Computed values

[r²SCAN+rVV10] a free-standing (111) film of 5 cation layers cut from polar orthorhombic (Pca21) Hf0.5Zr0.5O2, polar axis c, Hf and Zr in alternate planes, 1×2 cell, with 3 × (OH⁻ added on the positive face and H⁺ added on the negative face) per 91 Å² cell (remark: not checked against measurements): ⟨d_M–O⟩ for μ_2-O at the negative polar surface = 2.00 angstrom, average net Bader charge of O with 2 cation neighbors at the P− surface = -1.28 e, ⟨d_M–O⟩ for μ_3-O at the negative polar surface = 2.16 angstrom, average net Bader charge of O with 3 cation neighbors at the P− surface = -1.34 e, ⟨d_M–O⟩ for μ_4-O at the negative polar surface = 2.18 angstrom, average net Bader charge of O with 4 cation neighbors at the P− surface = -1.34 e